bare tetragonal SrTiO3(001), SrO-ended, ordered monolayer of the carboxylic acid C11H5F17O2 (R-COOH → RCOO* + H*, R = 1H,1H,2H,2H-perfluorodecyl, H* on a surface anion)
functional: r2SCAN+rVV10 on rev-vdW-DF2 geometries
remark: not checked against measurements; a small difference, which magnifies errors
reaction energy per additional molecule as coverage goes from 1.65 to 2.20 nm⁻² (negative if favourable): -2.5 eV
reaction energy per additional molecule as coverage goes from 2.20 to 3.30 nm⁻² (negative if favourable): -3.2 eV

pristine Cu(100), ordered monolayer of the thiol C11H22S (R-SH → RS* + ½ H2, R = undec-10-enyl)
functional: optB88-vdW on rev-vdW-DF2 geometries
remark: not checked against measurements; without the metal adatoms that real thiolates bind; a small difference, which magnifies errors
reaction energy per additional molecule as coverage goes from 3.94 to 4.51 nm⁻² (negative if favourable): -2.4 eV
reaction energy per additional molecule as coverage goes from 4.51 to 5.26 nm⁻² (negative if favourable): -2.6 eV